Within optB88-vdW, ScLa (space group P4/mmm, #123) (+2% biaxial strain in the (001) plane, other dimensions held) is found to have a D(E) averaged from about 0.2 eV below to about 0.2 eV above EF of 1.257 states/eV per atom, an average Fermi velocity of 3.613 10⁵ m/s, an energy difference ΔE with respect to the unstrained lattice of 6.593 meV/atom and an average in-plane normal stress (+ tensile, − compressive) of 1.530 GPa.
Within DFT-LDA, ordered In0.5Ga0.5As0.5Sb0.5 (space group Pmm2, #25) is found to have a heat of formation of -0.16 eV per atom.